First-principles data

Calculations on the Nb 3d photoelectron line of Sr4Nb2O9 (P63/m) (reference: niobium, in space group 229) with r²SCAN yield a BE relative to the VBM of 204.44 eV, a chemical shift of the core level of 2.14 eV, an initial-state component of the XPS chemical shift of 0.02 eV and a core-level shift due to final-state effects of 2.12 eV.
Calculations on the Zr 3d core level of Zr3N4 (Pnma) (reference: zirconium, in space group 194) with r²SCAN yield a BE relative to the VBM of 179.63 eV, a chemical shift of the core level of 0.83 eV, an initial-state component of the XPS chemical shift of -0.49 eV and a core-level shift due to final-state effects of 1.32 eV.